1. OH-terminated α-cristobalite SiO2(101) with 4.9 single Si-OH groups per nm², band of the C-C stretch of CH bonded to two C and Hf (the lower in wavenumber of 2 such; one mode per cell) at the reacting site before the step O-Hf(C5H5)(OH)2* + H2O → O-Hf(OH)3* + CpH (earlier: HfCp(NMe2)3 binds at O-H and loses NMe2 as HNMe2, then H2O replaces the grafted group's NMe2 with OH, releasing HNMe2 (twice)), in-plane cell area of 1.6 nm²: r2SCAN+rVV10 (remark: not checked against measurements) infrared intensity (per cell, field normal to the surface) 0.3 km/mol